Simulation summary

compound; symmetry; system; method; remark; result
Ge4SSe2Te; Pm; -; r²SCAN+rVV10; -; harmonic average of the effective mass of holes over crystal directions 0.915 m₀
Zr2SSe3; P3m1; -; rev-vdW-DF2; -; "a-axis lattice constant 3.741 angstrom; lattice parameter c 12.16 angstrom; D_calc 5.084 g cm⁻³; mean nearest-neighbour distance 2.652 angstrom"
NiFeF5; C2/c; -; PBE+U; -; mean atomic volume 13 A^3/atom
Zn2Hg2Se3Te; Pm; external pressure of 4 GPa; DFT (r2SCAN); doubtful: so small a gap may close between the k-points; calculated band gap 0.1 eV
ZrTaC2; P4/mmm; -; PET-OMat-S (machine-learned potential); -; mean atomic volume 12 A^3/atom
Ti3NbCo8; R3m; -; DFT (r2SCAN); -; average DOS within approximately ±0.4 eV of the Fermi level 1.309 states/eV per atom
hafnium zirconate; Cmmm; (001) plane strained biaxially by +3%, remaining dimensions unchanged; PET-OMat-S (machine-learned potential); -; "strain energy per atom 28.15 meV atom⁻¹; direction-averaged in-plane stress σip (positive for tension) 10.74 GPa"
HfZr2TiO8; I-42m; -; MACE-MPA-0 (machine-learned potential); -; mean atomic volume 11 A^3/atom
CoIr; P-3m1; -; DFT-PBEsol; -; "intraband plasma frequency ωp (E ∥ c) 5.734 eV; mean ρ0 × λ over crystal directions 6.148 10⁻¹⁶ Ω m²; basal-plane ρλ 5.916 10⁻¹⁶ Ω m²; ρ0λ along c 6.672 10⁻¹⁶ Ω m²"
Al3BP2As2; Pmm2; -; DFT-PBE; -; incompressibility 85 GPa
In2GaP3; Cm; -; GLLB-SC; -; harmonic average of the effective mass of holes over crystal directions 0.219 m₀
CdHgZnSe3; Imm2; -; DFT (r2SCAN); -; calculated band gap 0.5 eV
cadmium gallium oxide; R3m; -; DFT-PBE; doubtful; harmonic average of the effective mass of holes over crystal directions 2.431 m₀
SnSiO4; F-43m; -; PBEsol+U; -; mean atomic volume 22 A^3/atom
K4LiGaF8; C2/m; -; DFT-PBE; -; mean atomic volume 16 A^3/atom
ThMnSe3; Cmcm; -; DFT-PBEsol; not the ground state; net magnetic moment μ 1.0 μB/atom
Ag12Sn3Sb; Pmm2; -; DFT (r2SCAN); -; longest Ag bond length in the first coordination shell 3.124 angstrom
CrTiHfN3; P3m1; under biaxial strain of -2% in the (0001) plane; DFT-PBEsol; -; "average DOS within approximately ±0.2 eV of the Fermi level 0.371 states/eV per atom; degree of spin polarisation around EF 3.24 %; largest local spin magnetic moment μ_spin 2.514 μ_B"
Fe3GaB; Pm-3m; NM calculation; PW91; doubtful; average DOS within approximately ±0.4 eV of the Fermi level 1.590 states/eV per atom
CaSrZr2O6; P4/mmm; -; DFT-PBEsol; -; CBM effective mass 0.49 m₀
SrCa2F6; P-3m1; under biaxial strain of -3.6% in the (0001) plane; DFT-PBEsol; -; "strain energy per atom 15.43 meV atom⁻¹; direction-averaged in-plane stress σip (positive for tension) -5.031 GPa"
LiAg3Cl4; C2/m; under biaxial strain of -1.5% in the (001) plane; DFT-PBEsol; doubtful; harmonic average of the effective mass of holes over crystal directions 0.872 m₀
MoReS2Se2; P-6m2; -; PBE+D3(BJ); -; formation energy -0.6 eV atom⁻¹
In6PAs5; P3m1; -2.4% biaxial strain in the (0001) plane; r²SCAN+D3(BJ)-ATM; -; "strain energy per atom 13.44 meV atom⁻¹; direction-averaged in-plane stress σip (positive for tension) -3.333 GPa"